DFT-PBEsol gives the neutral Sc_i defect in Sc3InO2 [Pmmn, no. 59] (24-atom supercell) a density of states N(E) averaged over approximately EF ± 0.4 eV of 0.586 states/eV per atom.

r2SCAN+D3(BJ) gives P substituting for S (site 1 of 4) in Hf2ZrNbS8 [P-3m1] (1 in 24) a density of states N(E) averaged over approximately EF ± 0.4 eV of 0.278 states/eV per atom.

BEEF-vdW gives a neutral Mg vacancy (site 3 of 3) in Mg5Au4Ge [P4/mmm] (40-atom cell) a density of states N(E) averaged over approximately EF ± 0.4 eV of 0.279 states/eV per atom.

DFT-PBEsol predicts that SrIr2In9 [P6/mmm, no. 191] has a density of states N(E) averaged over approximately EF ± 0.4 eV of 0.298 states/eV per atom.

DFT (r2SCAN) predicts that the neutral V_C defect (site 2 of 4) in MoSi3C4 [P1, no. 1] (32-atom supercell) (remark: doubtful: the cells may differ in a second way, such as a distortion that only some of them made, so their differences needn't come from the stated change) has a density of states N(E) averaged over approximately EF ± 0.4 eV of 0.253 states/eV per atom.

HSE12s predicts that the W_Ti defect in L12 TiPd3 (1/8 substitution) has a density of states N(E) averaged over approximately EF ± 0.4 eV of 0.633 states/eV per atom.

hybrid DFT (HSE06) gives Ca2Zn3Al [P6_3/mmc, no. 194] a density of states N(E) averaged over approximately EF ± 0.4 eV of 0.331 states/eV per atom.

DFT (r2SCAN) predicts that the N_O defect in Sc3InO [R-3m, no. 166] (1/7 substitution) has a density of states N(E) averaged over approximately EF ± 0.4 eV of 0.645 states/eV per atom.

DFT (r2SCAN) gives the neutral V_Zn defect in RuCuZn2 [P4/mmm, no. 123] (32-atom supercell) a density of states N(E) averaged over approximately EF ± 0.4 eV of 0.431 states/eV per atom.

OFR2 gives cubic Pt3Al a density of states N(E) averaged over approximately EF ± 0.4 eV of 0.585 states/eV per atom.

hybrid DFT (HSE06) predicts that K2NbRuO6 [Fm-3m, no. 225] has a density of states N(E) averaged over approximately EF ± 0.4 eV of 0.407 states/eV per atom.

r2SCAN+rVV10 gives the Na_Pt defect in PtTe [R-3m, no. 166] (1/14 substitution) a density of states N(E) averaged over approximately EF ± 0.4 eV of 0.468 states/eV per atom.

r2SCAN+SOC gives Sc3FeRu2Si3 [Amm2] a density of states N(E) averaged over approximately EF ± 0.4 eV of 0.368 states/eV per atom, a largest atomic spin magnetic moment of 1.135 Bohr magnetons and a largest orbital moment magnitude on any atom of 0.018 Bohr magnetons.

HSEsol predicts that the Hf_Ti defect (next to 4 Ir, 4 Rh and 4 Ti) in Ti3IrRh2 [P4/mmm, no. 123] (1/12 substitution) has a density of states N(E) averaged over approximately EF ± 0.4 eV of 0.730 states/eV per atom.

r2SCAN+D3(BJ)-ATM predicts that the neutral Ca_Sr defect (site 2 of 2) in Sr3Ca4Zn [P4/mmm, no. 123] (32-atom supercell) has a density of states N(E) averaged over approximately EF ± 0.4 eV of 1.085 states/eV per atom.

LDA (VWN) predicts that TiRh2Sn [Immm] has a density of states N(E) averaged over approximately EF ± 0.4 eV of 0.648 states/eV per atom.

HSE03 predicts that Ru substituting for Co (site 2 of 10) in Co10NiCu [P3m1] (3.33% Ru) (remark: doubtful: the cells may be in different spin or electronic states, so their differences needn't come from the stated change) has a density of states N(E) averaged over approximately EF ± 0.4 eV of 0.419 states/eV per atom, a degree of spin polarisation around EF of -47.14 %, a total magnetization of the cell of 56.83 Bohr magnetons and a largest atomic spin magnetic moment of 2.033 Bohr magnetons.

DFT (r2SCAN) gives a neutral Pd vacancy (site 5 of 7) in Fe3Pd13 [Amm2] (32-atom cell) a density of states N(E) averaged over approximately EF ± 0.4 eV of 0.703 states/eV per atom, a degree of spin polarisation around EF of -47.20 %, a total magnetization of the cell of 28.59 Bohr magnetons and a largest atomic spin magnetic moment of 3.592 Bohr magnetons.

DFT (r2SCAN) gives Cd substituting for Zn in FeZnO3 [R-3] (1 in 8) (remark: doubtful: the cells may differ in a second way, such as a distortion that only some of them made, so their differences needn't come from the stated change) a density of states N(E) averaged over approximately EF ± 0.4 eV of 0.120 states/eV per atom, a degree of spin polarisation around EF of 24.09 % and a largest atomic spin magnetic moment of 3.973 Bohr magnetons.

DFT (r2SCAN) predicts that LaCdGa2Al4 [P4/mmm, no. 123] has a density of states N(E) averaged over approximately EF ± 0.4 eV of 0.336 states/eV per atom.

r2SCAN+SOC gives Mo8Ru [I4/mmm, no. 139] a density of states N(E) averaged over approximately EF ± 0.4 eV of 0.798 states/eV per atom.

vdW-DF-cx gives Mn6Co5Pt [Immm, no. 71] a density of states N(E) averaged over approximately EF ± 0.4 eV of 0.795 states/eV per atom, a degree of spin polarisation around EF of 69.87 % and a largest atomic spin magnetic moment of 2.932 Bohr magnetons.

hybrid DFT (HSE06) gives the Fe_Co defect (6-fold site) in Sc3Co2In4 [P-6, no. 174] (1/6 substitution) a density of states N(E) averaged over approximately EF ± 0.4 eV of 0.283 states/eV per atom, a degree of spin polarisation around EF of 2.09 %, a total magnetization of the cell of 5.393 Bohr magnetons and a largest atomic spin magnetic moment of 2.966 Bohr magnetons.

r2SCAN+rVV10+SOC predicts that Ca2Rh3Ni [R-3m, no. 166] has a density of states N(E) averaged over approximately EF ± 0.4 eV of 0.864 states/eV per atom.

hybrid DFT (HSE06) predicts that a neutral Cu-on-Zr antisite in HfZr2Cu [P4/mmm] (32-atom cell) has a density of states N(E) averaged over approximately EF ± 0.4 eV of 0.697 states/eV per atom.

hybrid DFT (HSE06) predicts that Sb substituting for Sn (site 1 of 3) in La2Pd3ZnSn4 [C222] (1 in 12) has a density of states N(E) averaged over approximately EF ± 0.4 eV of 0.361 states/eV per atom.

hybrid DFT (HSE06) predicts that the neutral V_Sn defect in Sr5Ga2Sn [Fmmm, no. 69] (32-atom supercell) has a density of states N(E) averaged over approximately EF ± 0.4 eV of 0.700 states/eV per atom.

DFT (LDA) gives Ag2Cu3NiSn2 [Pmm2, no. 25] a density of states N(E) averaged over approximately EF ± 0.4 eV of 0.361 states/eV per atom.

r2SCAN+D3(BJ) gives a neutral S-on-Se antisite (site 3 of 3) in Pt3TeS2Se3 [Cm] (27-atom cell) a density of states N(E) averaged over approximately EF ± 0.4 eV of 0.180 states/eV per atom.

OFR2 gives Ti3N [P6_322, no. 182] (remark: doubtful: the average over energy may be far from the value at the Fermi level itself, and can even change the other way) a density of states N(E) averaged over approximately EF ± 0.4 eV of 0.697 states/eV per atom.

r2SCAN+rVV10 gives Sb substituting for Ni in NiCo2S4 [I41/amd] (1 in 4) a density of states N(E) averaged over approximately EF ± 0.4 eV of 0.427 states/eV per atom.

HISS predicts that the Al_Ga defect in Pt2AgGa [P4/mmm, no. 123] (1/8 substitution) has a density of states N(E) averaged over approximately EF ± 0.4 eV of 0.196 states/eV per atom.